DFT results

Within DFT (PBEsol), a two-dimensional crystal of ReMoS4 is found to have a workfunction of 4.51 eV.